- SmAlGe (I4₁md): r2SCAN nearest-neighbour Al–Ge distance 2.42 angstrom, nearest-neighbour Sm–Ge distance 3.21 angstrom